DFT results

## AgNCO (P21/m), -1% biaxial strain in the (001) plane
r2SCAN+D3(BJ) results
longest N bond length in the first coordination shell: 1.198 Å
(001) out-of-plane strain: 0.896 %

## N (nitrogen) (C2/c), at 4 gigapascals
rVV10 results
longest N bond length in the first coordination shell: 1.103 Å
volume strain ε$_V$: -28.24 %

## N2S3O (Cc), at 4 GPa
r2SCAN+D3(BJ) results
longest N bond length in the first coordination shell: 1.628 Å
volume strain ε$_V$: -16.66 %

## In$_7$N$_3$As$_3$Sb (Imm2), uniaxially strained by -2.4% along [001]
r2SCAN results
longest N bond length in the first coordination shell: 2.282 Å
average strain perpendicular to the loading direction: 0.911 %

## ScAlN2 (Pmmn), +1.5% uniaxial strain along [100]
r2SCAN results
longest N bond length in the first coordination shell: 2.252 Å
average strain perpendicular to the loading direction: -0.270 %

## HfMoZrCN$_2$ (Cmcm), at 8 gigapascals
r2SCAN results
longest N bond length in the first coordination shell: 2.309 Å
volume strain ε$_V$: -2.731 %

## ordered Ga$_{0.5}$Al$_{0.5}$BN$_2$ (Pm), (010) plane strained biaxially by +3%
r2SCAN results
longest N bond length in the first coordination shell: 1.686 Å
(010) out-of-plane strain: -1.124 %

## Si2CN4 (Aea2)
HSE06 results
longest N bond length in the first coordination shell: 1.729 Å